Simulation summary

Crystal; Symmetry; Theory; Result
YSc2SnC; P4/mmm; r2SCAN meta-GGA; "elastic tensor component C11 216 GPa; elastic tensor component C12 52.7 GPa; elastic tensor component C13 35.6 GPa; elastic tensor component C33 212 GPa; elastic tensor component C44 66.6 GPa; elastic tensor component C66 90.2 GPa"
Hf4Fe3Pd; Pmmm; r2SCAN meta-GGA; "hafnium 5d occupation number per atom 3.1; occupied Hf 5d band center relative to the Fermi level -2.36 eV; iron 3d occupation number per atom 6.9; occupied Fe 3d band center relative to the Fermi level -1.60 eV; palladium 4d occupation number per atom 9.1; occupied Pd 4d band center relative to the Fermi level -4.32 eV"
TiMnSn; P63/mmc, no. 194; r2SCAN meta-GGA; volume per atom 17.6 Å³ per atom
La6SiSe3S2; C2/m; r2SCAN+rVV10; calculated E_gap 0.00 eV
Tl2BaTcBr8; P2/m, no. 10; r2SCAN+rVV10; "effective mass of electrons at an angle of 4° to [101] 3.3 m_e; effective mass of electrons at an angle of 13° to [10−1] 18 m_e"
SrCa3Ag; P21/m, no. 11; r2SCAN meta-GGA; "average QTAIM atomic volume of Sr 32.8 Å^3; average QTAIM atomic volume of Ca 32.6 Å^3; average QTAIM atomic volume of Ag 66.9 Å^3"
Ti2Cu2Zn; Cmmm; r2SCAN meta-GGA; "real relative permittivity (n² − k²) at 633 nm -6.4; imaginary part of the dielectric function at 633 nm 20"
K4TcO5; I4, no. 79; HSE06 hybrid DFT; calculated min. direct gap 2.33 eV